DFT results

formula & case & theory & remark & result \\
\hline
Ru(0001), with a quarter layer of O in hcp hollows (2×2) & HfCl4 adsorbed on a full inhibitor layer of (dimethylamino)trimethylsilane (bound by SiMe3(NMe2) → SiC3H9* + C2H6N*; 1.1 per nm²), 1.76 nm² cell, gas at 10 Pa & transition-state theory on rev-vdW-DF2//r2SCAN+rVV10 & not checked against measurements; the inhibitors move aside, over an unknown barrier; with estimated vibrations & log10 of the equilibrium site occupancy (fraction of sites) by the intact molecule at 250 °C, neglecting reactions 0.0 \\
pristine TiN(100) & reaction Si(nPr)Cl3 → SiC3H7Cl2* + Cl* (Si(nPr)Cl3 = trichloro(propyl)silane), 1.16 nm² cell, gas at 10 Pa & transition-state theory on optB88-vdW//r2SCAN+rVV10 & r2SCAN+rVV10 missed its lab check on sticking probabilities; its electronic state is in doubt & log10 of the forward rate constant from the adsorbed state (s⁻¹) at 250 °C 2.1; log10 of the reverse rate constant in s⁻¹ at 250 °C -5.8; log10 of the reactive sticking coefficient at 250 °C -0.4 \\
clean C54-TiSi$_{2}$(001) & reaction HfCp(OMe)3 → C8H13HfO3* + H* (by C-H scission; HfCp(OMe)3 = (cyclopentadienyl)trimethoxohafnium), 1.57 nm² cell, gas at 10 Pa & transition-state theory on rev-vdW-DF2//r2SCAN+rVV10 & this method missed its lab check on sticking probabilities; other bonds change too; the slab has a lower form & Arrhenius activation energy of the reaction from the adsorbed state at 250 °C 0.79 eV; log10 of the forward rate constant from the adsorbed state (s⁻¹) at 250 °C 5.6; log10 of the reverse rate constant in s⁻¹ at 250 °C 7.7; log10 of the reactive sticking coefficient at 250 °C 0.0 \\
non-crystalline HfO$_{2}$ with 6.7 surface OH groups per square nanometer & reaction O-H* + HfCpCl3 → O-HfCl3* + CpH (HfCpCl3 = trichloro(cyclopentadienyl)hafnium) at a full inhibitor layer of (dimethylamino)trimethylsilane (bound by SiMe3(NMe2) + H* → SiC3H9* + C2H7N; 2.5 per nm²), 1.19 nm² cell, gas at 10 Pa & transition-state theory on r2SCAN+rVV10 & not checked against measurements; one patch of a glass that a learned potential made; with estimated vibrations & log10(r$_{net}$ / s⁻¹) per site at 150 °C, competing reactions neglected -13.4; log10(r$_{net}$ / s⁻¹) per site at 250 °C, competing reactions neglected -11.4; log10(r$_{net}$ / s⁻¹) per site at 350 °C, competing reactions neglected -10.1 \\
Si(100)-(2×1):NH$_{2}$,H (one pair per dimer, NH$_{2}$ confined to one side of the dimer row) & reaction N-H* + Hf(NEtMe)4 → N-Hf(NEtMe)3* + HNEtMe (Hf(NEtMe)4 = tetrakis(ethylmethylamido)hafnium), 1.18 nm² cell & optB88-vdW//r2SCAN+rVV10 & r2SCAN+rVV10 missed its lab check on barriers; crowded by its periodic images & activation energy from the adsorbed state 0.34 eV; ΔE‡ relative to the separated reactants -0.86 eV \\
wurtzite ZnO(0001) surface hydroxylated with 5.6 OH/nm² at bridging sites & reaction O-H* + MoF6 → O-MoF5* + HF (with that O pulled off the surface in the product's settled form), 1.08 nm² cell & optB88-vdW//r2SCAN+rVV10 & not checked against measurements; the polar slab has an unscreened field & reaction energy before product desorption, relative to the separated reactants -2.43 eV; reaction energy from the separated reactants to the separated products -1.86 eV; ΔE$_{rxn}$ (separated reactants → separated products, surface annealed) -2.09 eV; desorption energy of the gaseous by-product 0.57 eV \\
clean (110) facet of Cu & reaction Ru(tmm)(CO)3 → Ru(CO)3* + tmm* (Ru(tmm)(CO)3 = tricarbonyl(trimethylenemethane)ruthenium), 1.08 nm² cell & r2SCAN+rVV10 & this method missed its lab check on barriers; a higher saddle may lie on the way; crowded by its periodic images & ΔE‡ relative to the separated reactants -2.50 eV \\
clean c-TaN(100), distorted & reaction HfCp(OMe)3 → Hf(C5H5)(OMe)2* + OMe* (HfCp(OMe)3 = (cyclopentadienyl)trimethoxohafnium), 1.54 nm² cell, gas at 10 Pa & transition-state theory on optB88-vdW//r2SCAN+rVV10 & r2SCAN+rVV10 missed its lab check on sticking probabilities; a structure isn't fully relaxed; its electronic state is in doubt; the ideal slab's distortion is peculiar to this cell; the product can fall back, so it assumes a further step that takes 1 s; with estimated vibrations & log10(r$_{net}$ / s⁻¹) per site at 150 °C, competing reactions neglected -11.6; log10(r$_{net}$ / s⁻¹) per site at 250 °C, competing reactions neglected -9.5; log10(r$_{net}$ / s⁻¹) per site at 350 °C, competing reactions neglected -8.1; log10(r$_{net}$ / s⁻¹) per site at 450 °C, competing reactions neglected -7.1 \\
a-Al$_{2}$O$_{3}$ with 7.2 F/nm² & reaction Ru(dmbd)(CO)3 → Ru(dmbd)(CO)2* + CO (Ru(dmbd)(CO)3 = tricarbonyl(2,3-dimethylbutadiene)ruthenium), 1.11 nm² cell, gas at 10 Pa & transition-state theory on HSE06-D3(BJ)//r2SCAN+rVV10 & not checked against measurements; one patch of a glass that a learned potential made; the slab has a lower form & Arrhenius-form activation energy for release of the gaseous product from the surface at 250 °C 0.10 eV; base-10 logarithm of the product desorption rate constant in s⁻¹ at 250 °C 12.9 \\
non-crystalline SiO$_{2}$ with 4.1 surface OH groups per square nanometer & bis(N,N'-diisopropylacetamidinato)manganese adsorbed on a full inhibitor layer of (dimethylamino)trimethylsilane (bound by SiMe3(NMe2) + H* → SiC3H9* + C2H7N; 2.8 per nm²), less one molecule per cell,, 1.45 nm² cell & optB88-vdW//r2SCAN+rVV10 & not checked against measurements; crowded by its periodic images; one patch of a glass that a learned potential made; the slab has a lower form & molecular ΔE$_{ads}$ (negative for binding) -1.32 eV \\
a-MoO$_{3}$ with 4.1 OH/nm² (Mo native oxide model) & reaction Ru(tmm)(CO)3 → Ru(tmm)(CO)2* + CO (Ru(tmm)(CO)3 = tricarbonyl(trimethylenemethane)ruthenium) at a full inhibitor layer of aniline (bound by aniline + OH* → C6H6N* + H2O; 2.7 per nm²), less one molecule per cell,, 1.46 nm² cell, gas at 10 Pa & transition-state theory on r2SCAN+rVV10 & not checked against measurements; a structure isn't fully relaxed; from a constrained structure, not a true saddle; one patch of a glass that a learned potential made; with estimated vibrations & log10 of the reverse rate constant in s⁻¹ at 250 °C 5.8 \\
clean (110) facet of W & reaction HfCp2Cl2 → Hf(C5H5)2Cl* + Cl* (HfCp2Cl2 = dichlorobis(cyclopentadienyl)hafnium) at a full inhibitor layer of aniline (bound by aniline → C6H6N* + ½ H2; 2.7 per nm²), 1.48 nm² cell, gas at 10 Pa & transition-state theory on optB88-vdW//r2SCAN+rVV10 & not checked against measurements; from a constrained structure, not a true saddle; the top may be a constrained point on the way into the layer; with estimated vibrations & Arrhenius activation energy of the reaction from the adsorbed state at 250 °C 0.15 eV; log10 of the forward rate constant from the adsorbed state (s⁻¹) at 250 °C 10.6; log10 of the reverse rate constant in s⁻¹ at 250 °C 10.9; log10(forward TOF / s⁻¹) at 250 °C, without the back reaction 4.1 \\
clean (0001) facet of Co & reaction Mo(cht)(CO)3 → Mo(cht)(CO)2* + CO* (Mo(cht)(CO)3 = tricarbonyl(cycloheptatriene)molybdenum), 0.84 nm² cell, gas at 10 Pa & transition-state theory on r2SCAN+rVV10 & this method missed its lab check on sticking probabilities & Arrhenius activation energy of the reaction from the adsorbed state at 250 °C 0.17 eV; log₁₀ of the Arrhenius prefactor for the surface reaction starting from the adsorbed state, in s⁻¹, at 250 °C 13.1; log10 of the forward rate constant from the adsorbed state (s⁻¹) at 250 °C 11.4; log10 of the reverse rate constant in s⁻¹ at 250 °C 4.4; log10 of the reactive sticking coefficient at 250 °C 0.0 \\
hydroxylated hexagonal La2O3(0001), with 10.0 OH per nm² & reaction O-H* + MoO2Cl2 → O-MoOCl2(OH)*, 1.20 nm² cell, gas at 10 Pa & transition-state theory on r2SCAN+rVV10 & this method missed its lab check on sticking probabilities; a higher saddle may lie on the way; includes a surface proton's move; other bonds change too; the product can fall back, so it assumes a further step that takes 1 s; the saddle may be that of another motion; the slab has a lower form; the surface has many forms, and lower ones may exist; with estimated vibrations & log10(r$_{net}$ / s⁻¹) per site at 150 °C, competing reactions neglected -9.1; log10(r$_{net}$ / s⁻¹) per site at 250 °C, competing reactions neglected -7.3; log10(r$_{net}$ / s⁻¹) per site at 350 °C, competing reactions neglected -6.1; log10(r$_{net}$ / s⁻¹) per site at 450 °C, competing reactions neglected -5.2 \\
wurtzite CoO(0001) with 5.7 bridging OH per nm² (a model of cobalt's native oxide) & H2O adsorbed on a full inhibitor layer of 3-hexyne (bound by hexyne + H* → C6H11*; 2.8 per nm²), 1.40 nm² cell & transition-state theory on rev-vdW-DF2//r2SCAN+rVV10 & r2SCAN+rVV10 missed its lab check on layers' densities and losses; includes a rearrangement of the surface; this method nearly closes the oxide's gap & Arrhenius parameter E$_{a}$ of molecular desorption at 250 °C 0.63 eV; log10 of the rate constant for non-dissociative desorption in s⁻¹ at 150 °C 9.6; log10 of the rate constant for non-dissociative desorption in s⁻¹ at 250 °C 11.1; log10 of the rate constant for non-dissociative desorption in s⁻¹ at 350 °C 12.1; log10 of the rate constant for non-dissociative desorption in s⁻¹ at 450 °C 12.7 \\
clean (111) face of CoSi$_{2}$ exposing a Si-Co-Si triple layer & inhibitor layer of aniline (bound by aniline → C6H6N* + H*), 1.10 nm² cell & rev-vdW-DF2//r2SCAN+rVV10 & r2SCAN+rVV10 missed its lab check on layers' densities and losses & coverage-dependent reaction energy per added molecule (0 to 0.9 molecules per nm²) -1.45 eV \\
disordered RuO2 layer on Ru(0001), with 3.8 OH per nm² (a model of ruthenium's native oxide), carrying the product of O-H* + Ru(tmm)(CO)3 → O-Ru(CO)3(tmm·H)* & reaction Ru(CO)3(tmm·H)* + H2 → RuH(CO)3(tmm·H)* + H* (with that H on an atom that held the fragment), 1.57 nm² cell & rev-vdW-DF2//r2SCAN+rVV10 & not checked against measurements; its electronic state is in doubt; one patch of a glass that a learned potential made; the reference surface relaxed to a lower form & activation energy from the adsorbed state 1.47 eV; ΔE‡ relative to the separated reactants 1.38 eV; reaction energy before product desorption, relative to the separated reactants 0.54 eV \\
Si0.5Ge0.5(100)-(2×1), with one Cl on each dimer atom & reaction Cl* + SiH3Cl → H* + SiH2Cl2, 1.22 nm² cell, gas at 10 Pa & transition-state theory on rev-vdW-DF2//r2SCAN+rVV10 & this method missed its lab check on sticking probabilities; one random arrangement of the alloy & log10(r$_{net}$ / s⁻¹) per site at 150 °C, competing reactions neglected -13.9; log10(r$_{net}$ / s⁻¹) per site at 250 °C, competing reactions neglected -11.2; log10(r$_{net}$ / s⁻¹) per site at 350 °C, competing reactions neglected -9.3; log10(r$_{net}$ / s⁻¹) per site at 450 °C, competing reactions neglected -7.9 \\
pristine TiC(100) & reaction Hf(NEtMe)4 → Hf(NEtMe)3* + NEtMe* (Hf(NEtMe)4 = tetrakis(ethylmethylamido)hafnium), 1.21 nm² cell & r2SCAN+rVV10 & this method missed its lab check on barriers; a higher saddle may lie on the way; crowded by its periodic images & activation energy from the adsorbed state 1.02 eV; ΔE‡ relative to the separated reactants -1.42 eV \\
AlN(0001), with NH2 on three in four of the top Al atoms and NH3 on the rest, carrying the product of Mo(cht)(CO)3 → Mo(cht)(CO)2* + CO & reaction Mo(cht)(CO)2* + H2 → MoH(CO)2(cht·H)* (and then MoC9H10O2 leaves to the gas), 1.00 nm² cell & HSE06-D3(BJ)//r2SCAN+rVV10 & not checked against measurements; the polar slab has an unscreened field & activation energy from the adsorbed state 1.56 eV; ΔE‡ relative to the separated reactants 1.46 eV; reaction energy before product desorption, relative to the separated reactants 0.13 eV; reaction energy from the separated reactants to the separated products 0.83 eV; desorption energy of the gaseous by-product 0.70 eV \\
GaN(0001) with 75% of the surface Ga atoms bearing OH and 25% bearing H$_{2}$O & tetrakis(dimethylamido)hafnium adsorbed, 1.05 nm² cell & HSE06-D3(BJ)//r2SCAN+rVV10 & not checked against measurements; a lower, reacted state exists; the polar slab has an unscreened field; the slab has a lower form & molecular ΔE$_{ads}$ (negative for binding) -1.00 eV \\
amorphous Ta2O5 with 4.7 OH per nm² & reaction [C4H9S]* + MoCl5 → Cl* + [C4H9S]MoCl4 at a full inhibitor layer of butanethiol (bound by BuSH + OH* → C4H9S* + H2O; 3.1 per nm²), less one molecule per cell,, 1.27 nm² cell & r2SCAN+rVV10 & one patch of a glass that a learned potential made; the slab has a lower form & reacting Mo–S bond distance at the saddle point 2.41 Å; reacting Cl–Ta bond distance at the saddle point 2.40 Å; reacting Mo–Cl bond distance at the saddle point 3.23 Å; reacting S–Ta bond distance at the saddle point 2.73 Å \\
β-Si$_{3}$N$_{4}$(0001) surface terminated with 6.0 Si-H and 6.0 NH groups per nm² & reaction N-H* + HfCp(NMe2)3 → N-Hf(C5H5)(NMe2)2* + HNMe2 (HfCp(NMe2)3 = (cyclopentadienyl)tris(dimethylamido)hafnium), 1.50 nm² cell & rev-vdW-DF2//r2SCAN+rVV10 & not checked against measurements; the gaseous product is hardly bound there & reaction energy before product desorption, relative to the separated reactants 0.63 eV \\
amorphous TiO$_{2}$ (4.1 OH per nm²) after chemisorption of MoO$_{2}$(acac)2 as O-MoO$_{2}$(acac)* at O-H* sites with release of acetylacetone (Hacac) & reaction MoO2(acac)* + H2 → MoHO(OH)(acac)*, 1.46 nm² cell & HSE06-D3(BJ)//r2SCAN+rVV10 & not checked against measurements; one patch of a glass that a learned potential made; the precursor's own reaction is doubtful & activation energy from the adsorbed state 2.10 eV; ΔE‡ relative to the separated reactants 1.96 eV; adsorbed-product state energy with respect to the isolated reactants (with annealing of the surface) 0.81 eV \\